DFT results

Q: What does r²SCAN give for a neutral O vacancy in BaP2O6 in P21/c (site 4e at 0.29 0.03 0.82, O-rich)?
A: The formation energy is 4.21 eV.

Q: What does r2SCAN+U give for a neutral Ca vacancy in Ca2MnSbO6 in P21/m (site 2e at 0.51 0.25 0.04, Ca-rich)?
A: The formation energy is 8.34 eV.